DFT results

* zinc blende GaAs, beryllium on the gallium site next to oxygen on the arsenic site, C3v-symmetric defect, net charge 0: r²SCAN mean O–Ga distance over 3 neighbors of the defect O atom in a 64-site cell with one k-point 2.016 angstrom, mean Be–As distance over 3 neighbors of the defect Be atom in a 64-site cell with one k-point 2.211 angstrom, total magnetic moment (spin contribution) 0 Bohr magnetons